DFT results

Compound	Space group	System	Theory	Remark	Result
In$_{2}$SSe$_{2}$	Cc	-	r2SCAN	-	calculated band gap 1.4 eV
YScGe$_{2}$O$_{7}$	C2	-1.6% (001) biaxial strain	r2SCAN	without LO-TO splitting	highest-frequency Γ mode without LO–TO splitting 933 cm-1